| formula | case | method | remark | ²⁹Si isotropic hyperfine coupling constant [MHz] | anisotropic HF interaction constant b for ²⁹Si (defined by A∥ = a + 2b) [MHz] |
|---|---|---|---|---|---|
| Si | substitutional Pt dopant paired with a substitutional Sn dopant, charge +1, spin 1/2, about Cs symmetry, nucleus: Si with 4 Si at 2.35 Å, 3.76 Å from the atom with the most spin, mean of 2 alike | HSE06 | the isotropic part lacks core polarization | -16.2 | -4.07 |
| alpha-quartz SiO2 | Hf on the Si site paired with Mg on the Si site, charge -1, spin 1/2, about C1 symmetry, nucleus: Si with 4 O at 1.58 to 1.62 Å, 4.99 Å from the atom with the most spin | DD-PBE0 on HSE06 geometries | HSE06, which gave the structure, may spread the hole too far; the isotropic part lacks core polarization | -0.61 | -0.21 |